Simulation summary

monoclinic InGaSe3 (space group Cc); r²SCAN+rVV10; formation energy from the elements -0.68 eV atom⁻¹
Ti4CN2 (space group Cmmm); DFT (r2SCAN); formation energy from the elements -1.52 eV atom⁻¹
monoclinic MgIn2P12N22 (space group C2/m); hybrid DFT (HSE06); formation energy from the elements -0.48 eV atom⁻¹
TiSn3O5 (space group R3); r²SCAN+rVV10; formation energy from the elements -1.94 eV atom⁻¹